Simulation summary

[DFT (LDA)] orthorhombic PbSiO4 (Pmn2_1), (100)-oriented surface, 6.0 Å thick layer: ionization energy = 7.79 eV
[DFT (LDA)] monoclinic SnGeSeTe (Pm), ultrathin sheet, 2-layer stack (remark: doubtful): ionization energy = 4.81 eV